Calculated properties

When CaYCu2Ga4 (Amm2, No. 38) is calculated with r2SCAN+SOC, the density of states within about 0.2 eV of the Fermi energy is 0.268 states/eV per atom.

We ran PBEsol+SOC on NaGaVO4 (I-4) and found that its computed band gap Eg is 0.0 eV.

We ran GGA-PBEsol on MnPtAg (I4mm, No. 107) and found that its density of states within about 0.2 eV of the Fermi energy is 0.502 states/eV per atom, its average Fermi velocity is 4.569 10⁵ m/s, its spin polarization ratio near the Fermi energy is -21.00 % and its maximum spin magnetic moment on a single atom is 3.735 Bohr magnetons.

We ran HSE on Ga5P2AsSb2 (R3m, No. 160) and found that its computed band gap Eg is 0.3 eV.

When In4Al3Sb3As4 (R3m, No. 160) is calculated with r²SCAN, the Voigt–Reuss–Hill shear modulus is 29.20 GPa, the modulus of elasticity (Hill average) is 74.53 GPa, the C11 is 98.11 GPa, the C12 is 35.52 GPa, the C13 is 30.30 GPa and the C33 is 111.3 GPa.

When Ca2AuBi (Fm-3m, No. 225) (-2.25% (001) biaxial strain, out-of-plane dimension fixed) is calculated with r2SCANh, the energy difference ΔE with respect to the unstrained lattice is 10.86 meV atom⁻¹ and the mean in-plane normal stress in the tension-positive convention is -2.974 GPa.

We ran GGA-PBEsol on NaGaBr3 (C2/m, No. 12) and found that its computed minimum direct band gap is 3.168 eV.

When HfZr2Ag (P4/mmm, No. 123) is calculated with HSE, the enthalpy of formation is -0.1 eV atom⁻¹.

When CaAlSnH (P3m1, No. 156) is calculated with DSH, the computed minimum direct band gap is 1.577 eV.

We ran rVV10 on Ga2Al2Te3Se3 (Cm, No. 8) and found that its mean first-shell distance at the Se site is 2.596 Å.

When TaBS (R-3m, No. 166) is calculated with DFT-LDA, the computed band gap Eg is 0.0 eV.

We ran rigid-ion Morse (force field) on ZrSnO4 (C2/c) and found that its volume per atom is 12 A^3/atom.

When ZrCoNiSi2 (I-4m2, No. 119) (+1% [001] uniaxial strain) is calculated with DFT-LDA, the density of states within about 0.2 eV of the Fermi energy is 0.693 states/eV per atom, the spin polarization ratio near the Fermi energy is 4.96 % and the maximum spin magnetic moment on a single atom is 0.452 Bohr magnetons.

We ran TM on ZnHgPb2O6 (R3, No. 146) and found that its volume per atom is 13 A^3/atom.

We ran r2SCAN+SOC on Ta2Nb4MoW5 (I4/mmm) and found that its enthalpy of formation is -0.1 eV atom⁻¹.

When Zr2AlIn (I4/mmm, No. 139) is calculated with HSE, the density of states within about 0.2 eV of the Fermi energy is 0.508 states/eV per atom and the average Fermi velocity is 5.745 10⁵ m/s.

When CsSnBr3 (I4/mcm) (on the lattice of CsPbBr3) is calculated with HSE, the computed band gap Eg is 1.3 eV.

We ran GFN1-xTB (tight binding) on Al4NP2As (Pmm2, No. 25) (+1% axial strain along [001] at fixed cross-section) and found that its energy difference ΔE with respect to the unstrained lattice is 0.572 meV atom⁻¹ and its longitudinal stress in uniaxial tension (+) or compression (−) is 0.950 GPa.

When YMn2Ga2C (P4/mmm, No. 123) (-2% [100] uniaxial strain) is calculated with DFT-LDA, the net spin moment is 0.3 Bohr magnetons per atom.

We ran vdW-DF3-opt1 on Nb4Cr (R-3m) and found that its volume per atom is 16 A^3/atom.

When ScAl2N3 (P3m1, No. 156) is calculated with r²SCAN (remark: without LO-TO splitting), the highest Γ-point phonon frequency is 790 cm⁻¹.

When Ag2Al2Se2TeS (P1, No. 1) is calculated with LAK, the enthalpy of formation is -0.7 eV atom⁻¹.

We ran HSE03 on AgSn2Te3 (Immm, No. 71) (+3% [010] uniaxial strain) and found that its computed band gap Eg is 0.0 eV.

When CsRbBr2 (P-6m2) is calculated with vdW-DF-cx, the volume per atom is 43 A^3/atom.